Calculations on 2,2,6,6-tetramethyl-3,5-heptanedione (enol) adsorbed on amorphous SiO2 with 4.1 Si-CH3 per nm² (coverage 0.34 per nm², reacted: C12H23O2 (with CH3 from the surface, on Si)) with ωB97M-V//r2SCAN+rVV10 (remark: not checked against measurements; one small patch, and a learned potential made the glass; other products may be lower) yield a reactive adsorption energy E_ads vs. gas-phase adsorbate (more negative = stronger binding) of -1.54 eV. With ωB97M-V//r2SCAN+rVV10, we obtain for XeF2 adsorbed on silicon (100)-(2×1) terminated with one H per dimer atom (coverage 0.85 per nm², reacted: split into Xe (unbound) and 2 × F (on Si), 2 Xe-F bonds opened) (remark: not checked against measurements; other products may be lower) a reactive adsorption energy E_ads vs. gas-phase adsorbate (more negative = stronger binding) of -7.07 eV. With RPBE-D3//r2SCAN+rVV10, we obtain for F2 adsorbed on chlorinated monoclinic HfO2(-111), with 2.3 terminal Cl and 6.9 bridging Cl per nm² (coverage 0.76 per nm², reacted: split into 2 × F (on Hf), 1 F-F bond opened) (remark: not checked against measurements; other products may be lower) a reactive adsorption energy E_ads vs. gas-phase adsorbate (more negative = stronger binding) of -4.59 eV.